First-principles data

WC gives N1 Ti2 in R-3m a density of states N(E) averaged over approximately EF ± 0.2 eV of 0.824 states/eV per atom and a mean Fermi velocity ⟨vF⟩ of 2.967 10⁵ m/s. HSE06 hybrid DFT predicts that ordered Sn0.75Ge0.25O2 in Immm has a calculated energy band gap of 2.87 eV.